Formula; Functional; Remark; Hole barrier [eV]
Ir3Lu/HfO2 interface; r2SCAN with HSE06 band edges; "a learned potential made the glass; doubtful"; 3.663
Hf0.5Si0.5O1.45N0.36/4H-SiC; r2SCAN with hybrid band edges; a learned potential made the glass; 1.304
FeNb/HfO2 interface; r2SCAN with HSE06 band edges; "a learned potential made the glass; doubtful"; 4.147
1L-Bi2Se3 supported on Au(110); r2SCAN+rVV10 with HSE06 band edges; this method failed a lab check: a barrier's change between two contacts, against spectra; 1.711
R32 Ni3S2(10-11) on Pna21 BiInO3(110); r2SCAN+rVV10 with HSE06 band edges; this method failed a lab check: a barrier's change between two metals on one substrate; 2.29
Ti3Tl/SiO2 interface; r2SCAN with HSE06 band edges; "a learned potential made the glass; doubtful"; 5.116
crystalline TaTiC2/ZrO2 interface, interfacial oxygen 7 nm⁻²; r2SCAN with HSE06 band edges; "a learned potential made the glass; doubtful"; 4.054
BiOs/HfO2 interface; r2SCAN with HSE06 band edges; "a learned potential made the glass; doubtful"; 3.577
largely disordered RuTl/Al2O3 interface, interfacial oxygen 4.5 nm⁻²; r2SCAN with HSE06 band edges; "a learned potential made the glass; doubtful"; 3.675
crystalline W3Hf/Al2O3 interface, interfacial oxygen 2 nm⁻²; r2SCAN with HSE06 band edges; "a learned potential made the glass; doubtful"; 4.321
Ti3W/HfO2 interface; r2SCAN with HSE06 band edges; "a learned potential made the glass; doubtful"; 4.281
crystalline Nb3VN4/HfO2 interface, interfacial oxygen 7 nm⁻²; r2SCAN with HSE06 band edges; "a learned potential made the glass; doubtful"; 2.952